{"compound": "bare TiN(100) surface", "system": "bis(N,N'-diisopropylacetamidinato)cobalt adsorbed, 1.78 nm² cell", "method": "r2SCAN+rVV10", "remark": "not checked against measurements; the adsorbed molecule has a nearly broken bond", "molecular adsorption energy (negative if bound) [eV]": -2.99}
{"compound": "F-terminated amorphous HfO2 (6.7 F nm⁻²)", "system": "methoxo(methyl)bis(methylcyclopentadienyl)hafnium adsorbed, 1.19 nm² cell", "method": "optB88-vdW//r2SCAN+rVV10", "remark": "not checked against measurements; one patch of a glass that a learned potential made; the slab has a lower form", "molecular adsorption energy (negative if bound) [eV]": -2.03}
{"compound": "amorphous SiO2 with 4.1 OH per nm²", "system": "bis(N,N'-diisopropylacetamidinato)cobalt adsorbed on a full inhibitor layer of (dimethylamino)trimethylsilane (bound by SiMe3(NMe2) + H* → SiC3H9* + C2H7N; 2.8 per nm²), 1.45 nm² cell", "method": "ωB97M-V//r2SCAN+rVV10", "remark": "not checked against measurements; one patch of a glass that a learned potential made; the slab has a lower form", "molecular adsorption energy (negative if bound) [eV]": -0.96}
{"compound": "bare tungsten(110)", "system": "HfCl4 adsorbed on a full inhibitor layer of 1-octanethiol (bound by OctSH → C8H17S* + ½ H2; 6.1 per nm²), 1.48 nm² cell", "method": "rev-vdW-DF2//r2SCAN+rVV10", "remark": "not checked against measurements", "molecular adsorption energy (negative if bound) [eV]": -0.26}